## elementary step cyclo[CH2CH2CH2CH2CH2]* → cyclo[CH2CH2CH2CH2CH]* + H* on the Cu(111) surface
harmonic transition-state theory on rev-vdW-DF2 results
remark: this method missed its lab check on barriers
decadic logarithm of the forward rate coefficient in s⁻¹ at 200 °C: -1.6
decadic logarithm of the forward rate coefficient in s⁻¹ at 300 °C: 0.8
decadic logarithm of the forward rate coefficient in s⁻¹ at 400 °C: 2.4
base-10 logarithm of the per-site reverse rate constant in s⁻¹ at 300 °C and unit coverages: 9.1
reactive sticking coefficient at 300 °C (log10): -11.1

## the reaction Ir(CH2CHCH2)3* → Ir(CH2CHCH2)2* + CH2CHCH2* on Si-terminated IrSi(011) (axes b < a < c)
harmonic transition-state theory on optB88-vdW//rev-vdW-DF2 results
remark: the same calculation in rev-vdW-DF2 missed its lab check on barriers; the barrier may be far too high, as the path may not begin at the reactant's lowest pose; DFT didn't follow the whole path
decadic logarithm of the forward rate coefficient in s⁻¹ at 200 °C: 4.2
decadic logarithm of the forward rate coefficient in s⁻¹ at 300 °C: 5.7
decadic logarithm of the forward rate coefficient in s⁻¹ at 400 °C: 6.8
base-10 logarithm of the per-site reverse rate constant in s⁻¹ at 300 °C and unit coverages: -6.8
reactive sticking coefficient at 300 °C (log10): 0.0

## reaction NbH2(Cp)* → NbH(Cp)* + H* on Si-terminated NbSi2(10-12)
harmonic transition-state theory on r²SCAN+rVV10//rev-vdW-DF2 results
remark: the same calculation in rev-vdW-DF2 missed its lab check on barriers; the surface itself rearranges
decadic logarithm of the forward rate coefficient in s⁻¹ at 200 °C: 12.0
decadic logarithm of the forward rate coefficient in s⁻¹ at 300 °C: 12.2
decadic logarithm of the forward rate coefficient in s⁻¹ at 400 °C: 12.4

## decomposition of adsorbed CHCC to adsorbed CH and adsorbed C2 on Al/Ni-terminated NiAl(110)
harmonic transition-state theory on optB88-vdW//rev-vdW-DF2 results
remark: the same calculation in rev-vdW-DF2 missed its lab check on barriers
decadic logarithm of the forward rate coefficient in s⁻¹ at 200 °C: -1.1
decadic logarithm of the forward rate coefficient in s⁻¹ at 300 °C: 1.3
decadic logarithm of the forward rate coefficient in s⁻¹ at 400 °C: 3.0
base-10 logarithm of the per-site reverse rate constant in s⁻¹ at 300 °C and unit coverages: 1.1

## SiFI2(a) → SiFI(a) + I(a) on the Si-terminated (110) face of Mo3Si
harmonic transition-state theory on r²SCAN+rVV10//rev-vdW-DF2 results
remark: the same calculation in rev-vdW-DF2 missed its lab check on barriers
decadic logarithm of the forward rate coefficient in s⁻¹ at 200 °C: 10.3
decadic logarithm of the forward rate coefficient in s⁻¹ at 300 °C: 10.7
decadic logarithm of the forward rate coefficient in s⁻¹ at 400 °C: 11.0
base-10 logarithm of the per-site reverse rate constant in s⁻¹ at 300 °C and unit coverages: 11.5

## (CH3)3CN(ads) → CH3C(CH2)(CH3)N(ads) + H(ads) on Si-terminated tetragonal WSi2(112)
harmonic transition-state theory on rev-vdW-DF2 results
remark: this method missed its lab check on barriers
decadic logarithm of the forward rate coefficient in s⁻¹ at 200 °C: -3.1
decadic logarithm of the forward rate coefficient in s⁻¹ at 300 °C: -0.3
decadic logarithm of the forward rate coefficient in s⁻¹ at 400 °C: 1.8
base-10 logarithm of the per-site reverse rate constant in s⁻¹ at 300 °C and unit coverages: -5.1

## reaction Ti(N(CH3)2)3(NH2)(Cp)* → Ti(N(CH3)2)3Cp(NH)* + H* on N/Ti-terminated TiN(100)
harmonic transition-state theory on r²SCAN+rVV10//rev-vdW-DF2 results
remark: the same calculation in rev-vdW-DF2 missed its lab check on barriers
decadic logarithm of the forward rate coefficient in s⁻¹ at 200 °C: 2.6
decadic logarithm of the forward rate coefficient in s⁻¹ at 300 °C: 4.3
decadic logarithm of the forward rate coefficient in s⁻¹ at 400 °C: 5.5
base-10 logarithm of the per-site reverse rate constant in s⁻¹ at 300 °C and unit coverages: 5.8

## the reaction SiCH3* + H* → CH4* + Si* on Si-terminated C54-TiSi2(111)
harmonic transition-state theory on RPBE//rev-vdW-DF2 results
log10 of the forward rate constant in site⁻¹ s⁻¹ at 200 °C and unit coverages: -9.3
log10 of the forward rate constant in site⁻¹ s⁻¹ at 300 °C and unit coverages: -5.3
log10 of the forward rate constant in site⁻¹ s⁻¹ at 400 °C and unit coverages: -2.5

## the reaction MoCl4* + H* → MoCl3* + HCl* on Mo(110) precovered with 10.7 H per nm², 1.12 nm² cell
harmonic transition-state theory on rev-vdW-DF2 results
remark: this method missed its lab check on clean surfaces' barriers; it may split as it lands; the barrier may be too high, as the path starts above the reactants' lowest state; only an estimate, as no saddle converged; may be too fast, as any rise to the separated fragments isn't counted
log10 of the forward rate constant in site⁻¹ s⁻¹ at 200 °C and unit coverages: -13.7
log10 of the forward rate constant in site⁻¹ s⁻¹ at 300 °C and unit coverages: -8.9
log10 of the forward rate constant in site⁻¹ s⁻¹ at 400 °C and unit coverages: -5.5

## surface reaction SiH2* → SiH* + H* on the Si-terminated PtSi(011) surface (axes b < a < c)
harmonic transition-state theory on RPBE//rev-vdW-DF2 results
decadic logarithm of the forward rate coefficient in s⁻¹ at 200 °C: 7.3
decadic logarithm of the forward rate coefficient in s⁻¹ at 300 °C: 8.3
decadic logarithm of the forward rate coefficient in s⁻¹ at 400 °C: 9.0
base-10 logarithm of the per-site reverse rate constant in s⁻¹ at 300 °C and unit coverages: 4.8

## conversion of adsorbed IrF6 and adsorbed AlCl3 into adsorbed IrF5 and adsorbed AlCl3F on Al/Ir-terminated IrAl(110)
harmonic transition-state theory on r²SCAN+rVV10//rev-vdW-DF2 results
remark: the same calculation in rev-vdW-DF2 missed its lab check on barriers; the surface itself rearranges; only an estimate, as no saddle converged
log10 of the forward rate constant in site⁻¹ s⁻¹ at 200 °C and unit coverages: 8.4
log10 of the forward rate constant in site⁻¹ s⁻¹ at 300 °C and unit coverages: 9.0
log10 of the forward rate constant in site⁻¹ s⁻¹ at 400 °C and unit coverages: 9.5

## the reaction cyclo[CCCH2CH2CCCH2CH]* → cyclo[CCCH2CHCCCHCH2]* + H* on Ir(211)
harmonic transition-state theory on RPBE//rev-vdW-DF2 results
decadic logarithm of the forward rate coefficient in s⁻¹ at 200 °C: 4.5
decadic logarithm of the forward rate coefficient in s⁻¹ at 300 °C: 6.0
decadic logarithm of the forward rate coefficient in s⁻¹ at 400 °C: 7.0
base-10 logarithm of the per-site reverse rate constant in s⁻¹ at 300 °C and unit coverages: 4.2

## splitting of adsorbed CH2NH2 into adsorbed CHNH2 and one hydrogen adatom on the silicon-terminated (210) face of HfSi (axis lengths b < c < a)
harmonic transition-state theory on rev-vdW-DF2 results
remark: this method missed its lab check on barriers
decadic logarithm of the forward rate coefficient in s⁻¹ at 200 °C: 6.0
decadic logarithm of the forward rate coefficient in s⁻¹ at 300 °C: 7.2
decadic logarithm of the forward rate coefficient in s⁻¹ at 400 °C: 8.1
base-10 logarithm of the per-site reverse rate constant in s⁻¹ at 300 °C and unit coverages: 4.7

## the reaction Al(CH3)(Cp)* → Al(CH3)* + (Cp)* on Al-terminated γ-TiAl(110)
harmonic transition-state theory on r²SCAN+rVV10//rev-vdW-DF2 results
remark: the same calculation in rev-vdW-DF2 missed its lab check on barriers; the slab's lower magnetic state isn't used
decadic logarithm of the forward rate coefficient in s⁻¹ at 200 °C: 9.1
decadic logarithm of the forward rate coefficient in s⁻¹ at 300 °C: 9.8
decadic logarithm of the forward rate coefficient in s⁻¹ at 400 °C: 10.3
base-10 logarithm of the per-site reverse rate constant in s⁻¹ at 300 °C and unit coverages: 6.9

## reaction Ta(CH3OH)N* → TaN* + CH3OH* on N-terminated ε-TaN(10-11)
harmonic transition-state theory on r²SCAN+rVV10//rev-vdW-DF2 results
remark: the same calculation in rev-vdW-DF2 missed its lab check on barriers; the barrier may be far too high, as the path may not begin at the reactant's lowest pose
decadic logarithm of the forward rate coefficient in s⁻¹ at 200 °C: -0.4
decadic logarithm of the forward rate coefficient in s⁻¹ at 300 °C: 1.9
decadic logarithm of the forward rate coefficient in s⁻¹ at 400 °C: 3.5
base-10 logarithm of the per-site reverse rate constant in s⁻¹ at 300 °C and unit coverages: 1.4

## conversion of adsorbed C2H5 and adsorbed oxygen into adsorbed CH3CH and adsorbed OH on Rh(211)
harmonic transition-state theory on rev-vdW-DF2 results
remark: this method missed its lab check on barriers
log10 of the forward rate constant in site⁻¹ s⁻¹ at 200 °C and unit coverages: 1.5
log10 of the forward rate constant in site⁻¹ s⁻¹ at 300 °C and unit coverages: 3.4
log10 of the forward rate constant in site⁻¹ s⁻¹ at 400 °C and unit coverages: 4.7
base-10 logarithm of the per-site reverse rate constant in s⁻¹ at 300 °C and unit coverages: 0.6

## surface reaction SiH2I2* → SiHI2* + H* on the Si-terminated MnP-type RhSi(011) surface (axes b < a < c)
harmonic transition-state theory on optB88-vdW//rev-vdW-DF2 results
remark: the same calculation in rev-vdW-DF2 missed its lab check on barriers; it probably has a faster way to split; the saddle is mainly another motion than the bond's breaking
decadic logarithm of the forward rate coefficient in s⁻¹ at 200 °C: 11.7
decadic logarithm of the forward rate coefficient in s⁻¹ at 300 °C: 11.9
decadic logarithm of the forward rate coefficient in s⁻¹ at 400 °C: 11.9
base-10 logarithm of the per-site reverse rate constant in s⁻¹ at 300 °C and unit coverages: 0.9
reactive sticking coefficient at 300 °C (log10): 0.0

## the reaction ScHBr2* → ScBr2* + H* on Al/Sc-terminated Al3Sc(111)
harmonic transition-state theory on RPBE//rev-vdW-DF2 results
decadic logarithm of the forward rate coefficient in s⁻¹ at 200 °C: 11.8
decadic logarithm of the forward rate coefficient in s⁻¹ at 300 °C: 12.0
decadic logarithm of the forward rate coefficient in s⁻¹ at 400 °C: 12.2
base-10 logarithm of the per-site reverse rate constant in s⁻¹ at 300 °C and unit coverages: 10.9

## surface reaction BH2N(C(CH3)(NCH(CH3)2))(CH(CH3)2)(ads) → BHN(C(CH3)(NCH(CH3)2))(CH(CH3)2)(ads) + H(ads) on Co(0001)
harmonic transition-state theory on rev-vdW-DF2 results
remark: this method missed its lab check on barriers
decadic logarithm of the forward rate coefficient in s⁻¹ at 200 °C: 9.1
decadic logarithm of the forward rate coefficient in s⁻¹ at 300 °C: 9.7
decadic logarithm of the forward rate coefficient in s⁻¹ at 400 °C: 10.1
base-10 logarithm of the per-site reverse rate constant in s⁻¹ at 300 °C and unit coverages: 8.3
reactive sticking coefficient at 300 °C (log10): 0.0

## decomposition of surface-bound SiCl2N(CH3)2 to surface-bound N(CH3)2 and SiCl2 on silicon-terminated CoSi2(111)
harmonic transition-state theory on RPBE//rev-vdW-DF2 results
decadic logarithm of the forward rate coefficient in s⁻¹ at 200 °C: 5.4
decadic logarithm of the forward rate coefficient in s⁻¹ at 300 °C: 6.8
decadic logarithm of the forward rate coefficient in s⁻¹ at 400 °C: 7.8
base-10 logarithm of the per-site reverse rate constant in s⁻¹ at 300 °C and unit coverages: 9.0

## the reaction CHCHCCHCH* + O* → CHCHCCHC* + OH* on Ni(111)
harmonic transition-state theory on optB88-vdW//rev-vdW-DF2 results
remark: the same calculation in rev-vdW-DF2 missed its lab check on barriers
log10 of the forward rate constant in site⁻¹ s⁻¹ at 200 °C and unit coverages: -2.1
log10 of the forward rate constant in site⁻¹ s⁻¹ at 300 °C and unit coverages: 0.6
log10 of the forward rate constant in site⁻¹ s⁻¹ at 400 °C and unit coverages: 2.5
base-10 logarithm of the per-site reverse rate constant in s⁻¹ at 300 °C and unit coverages: 3.4

## MoH2(ads) → MoH(ads) + H(ads) on Si-terminated tetragonal MoSi2(112)
harmonic transition-state theory on rev-vdW-DF2 results
remark: this method missed its lab check on barriers; the barrier may be too low, as DFT didn't follow the whole path
decadic logarithm of the forward rate coefficient in s⁻¹ at 200 °C: 6.7
decadic logarithm of the forward rate coefficient in s⁻¹ at 300 °C: 7.8
decadic logarithm of the forward rate coefficient in s⁻¹ at 400 °C: 8.6
base-10 logarithm of the per-site reverse rate constant in s⁻¹ at 300 °C and unit coverages: 7.3

## reaction (Cp)* → cyclo[CCHCHCHCH]* + H* on Ni/Si-terminated NiSi(010) (axes b < a < c)
harmonic transition-state theory on r²SCAN+rVV10//rev-vdW-DF2 results
remark: the same calculation in rev-vdW-DF2 missed its lab check on barriers; a much lower path may exist
decadic logarithm of the forward rate coefficient in s⁻¹ at 200 °C: -2.5
decadic logarithm of the forward rate coefficient in s⁻¹ at 300 °C: 0.5
decadic logarithm of the forward rate coefficient in s⁻¹ at 400 °C: 2.6
base-10 logarithm of the per-site reverse rate constant in s⁻¹ at 300 °C and unit coverages: 1.1

## conversion of adsorbed C2H5 and adsorbed oxygen into adsorbed C2H4 and adsorbed OH on Ru(0001)
harmonic transition-state theory on optB88-vdW//rev-vdW-DF2 results
remark: the same calculation in rev-vdW-DF2 missed its lab check on barriers
log10 of the forward rate constant in site⁻¹ s⁻¹ at 200 °C and unit coverages: 0.5
log10 of the forward rate constant in site⁻¹ s⁻¹ at 300 °C and unit coverages: 2.6
log10 of the forward rate constant in site⁻¹ s⁻¹ at 400 °C and unit coverages: 4.1
base-10 logarithm of the per-site reverse rate constant in s⁻¹ at 300 °C and unit coverages: 5.5

## Al(CH3CH(CH2)CH3)2Br* decomposition to Al(CH3CH(CH2)CH3)2* + Br* on the Al termination of Al3Ti(110)
harmonic transition-state theory on RPBE//rev-vdW-DF2 results
decadic logarithm of the forward rate coefficient in s⁻¹ at 200 °C: 11.9
decadic logarithm of the forward rate coefficient in s⁻¹ at 300 °C: 12.0
decadic logarithm of the forward rate coefficient in s⁻¹ at 400 °C: 12.1
base-10 logarithm of the per-site reverse rate constant in s⁻¹ at 300 °C and unit coverages: 8.6
reactive sticking coefficient at 300 °C (log10): -7.4

## reaction cyclo[CH(SiH3)CHCHCHCH]* → (Cp)* + SiH3* on Sc/Si-terminated ScSi(010) (axes c < a < b)
harmonic transition-state theory on RPBE//rev-vdW-DF2 results
remark: the program warned about an electronic state
decadic logarithm of the forward rate coefficient in s⁻¹ at 200 °C: 9.4
decadic logarithm of the forward rate coefficient in s⁻¹ at 300 °C: 10.1
decadic logarithm of the forward rate coefficient in s⁻¹ at 400 °C: 10.6

## reaction CoCp2* + H* → Co(Cp)* + CpH* on Co/Si-terminated CoSi(100)
harmonic transition-state theory on RPBE//rev-vdW-DF2 results
remark: the path may rise further; only an estimate, as no saddle converged
log10 of the forward rate constant in site⁻¹ s⁻¹ at 200 °C and unit coverages: -5.5
log10 of the forward rate constant in site⁻¹ s⁻¹ at 300 °C and unit coverages: -2.2
log10 of the forward rate constant in site⁻¹ s⁻¹ at 400 °C and unit coverages: 0.1
base-10 logarithm of the per-site reverse rate constant in s⁻¹ at 300 °C and unit coverages: -11.1

## CH3C(N)NH2(ads) → CH3C(N)NH(ads) + H(ads) on CoAl(110) with mixed Al/Co termination
harmonic transition-state theory on rev-vdW-DF2 results
remark: this method missed its lab check on barriers
decadic logarithm of the forward rate coefficient in s⁻¹ at 200 °C: 4.8
decadic logarithm of the forward rate coefficient in s⁻¹ at 300 °C: 6.3
decadic logarithm of the forward rate coefficient in s⁻¹ at 400 °C: 7.4
base-10 logarithm of the per-site reverse rate constant in s⁻¹ at 300 °C and unit coverages: 1.8

## step SiF(ad) + H(ad) → HF(ad) + Si(ad) on the Ni termination of δ-Ni2Si(100) in the b < a < c cell setting
harmonic transition-state theory on optB88-vdW//rev-vdW-DF2 results
remark: the same calculation in rev-vdW-DF2 missed its lab check on barriers
log10 of the forward rate constant in site⁻¹ s⁻¹ at 200 °C and unit coverages: -6.1
log10 of the forward rate constant in site⁻¹ s⁻¹ at 300 °C and unit coverages: -2.8
log10 of the forward rate constant in site⁻¹ s⁻¹ at 400 °C and unit coverages: -0.5

## AlCl3* + CuCl* -> AlCl4* + Cu* on Al-terminated θ-CuAl2 (001)
harmonic transition-state theory on optB88-vdW//rev-vdW-DF2 results
remark: the same calculation in rev-vdW-DF2 missed its lab check on barriers; the surface itself rearranges
log10 of the forward rate constant in site⁻¹ s⁻¹ at 200 °C and unit coverages: 6.5
log10 of the forward rate constant in site⁻¹ s⁻¹ at 300 °C and unit coverages: 7.5
log10 of the forward rate constant in site⁻¹ s⁻¹ at 400 °C and unit coverages: 8.3
base-10 logarithm of the per-site reverse rate constant in s⁻¹ at 300 °C and unit coverages: 8.5

## decomposition of adsorbed Hf(NH2)I2 to adsorbed HfI2 and adsorbed NH2 on Hf/N-terminated HfN(100)
harmonic transition-state theory on r²SCAN+rVV10//rev-vdW-DF2 results
remark: the same calculation in rev-vdW-DF2 missed its lab check on barriers
decadic logarithm of the forward rate coefficient in s⁻¹ at 200 °C: 0.2
decadic logarithm of the forward rate coefficient in s⁻¹ at 300 °C: 2.4
decadic logarithm of the forward rate coefficient in s⁻¹ at 400 °C: 4.0

## reaction Ti(N(CH3)2)2* + H* → Ti(N(CH3)2)* + HN(CH3)2* on Si/Ti-terminated Ti5Si3(0001)
harmonic transition-state theory on r²SCAN+rVV10//rev-vdW-DF2 results
remark: the same calculation in rev-vdW-DF2 missed its lab check on barriers; run without spin, with rev-vdW-DF2's change with spin added; the program warned about an electronic state; the saddle is only one stage's, and another may be higher; DFT didn't follow the whole path
log10 of the forward rate constant in site⁻¹ s⁻¹ at 200 °C and unit coverages: -10.9
log10 of the forward rate constant in site⁻¹ s⁻¹ at 300 °C and unit coverages: -6.5
log10 of the forward rate constant in site⁻¹ s⁻¹ at 400 °C and unit coverages: -3.4
base-10 logarithm of the per-site reverse rate constant in s⁻¹ at 300 °C and unit coverages: 9.3